First-principles data

amorphous InGaZnO4 (cooled at 270 K/ps), In atom (with a share of the trapped electrons; neighbours O at 2.14, 2.28, 2.29, 2.37 and 2.50 Å; nearest metal Zn at 2.75 Å; 2.65 Å from the defect) at interstitial H (charge -1; as a hydroxyl; nearest metals Zn at 2.4 Å, Ga at 2.4 Å, Ga at 2.5 Å, In at 2.7 Å and Zn at 2.7 Å) by r2SCAN ΔSCF (remark: not checked against measurements; a learned potential made the glass; the structure isn't a minimum in HSE06; it may ionize in a larger cell; metals trap two of the electrons, and in HSE06 such forms are almost never as stable as charge +1; without the cell's charged background, about 0.2 eV higher per unit of positive charge) => core-level In 3d binding-energy shift (relative to its element's mean in the defect-free film) -0.85 eV